Computed values

- Ta(NH)Br adsorbed on (10-11)-oriented ε-TaN terminated by nitrogen atoms: rev-vdW-DF2 shortest Ta-N distance (adsorbate Ta, surface N) 2.06 Å, shortest bond between an Ta atom of the adsorbate and an Ta atom of the surface 2.78 Å, shortest N-Ta distance (adsorbate N, surface Ta) 2.15 Å, intramolecular Ta–Br bond length of the adsorbed species 2.47 Å, intramolecular Ta–N bond length of the adsorbed species 2.02 Å, intramolecular N–H bond length of the adsorbed species 1.03 Å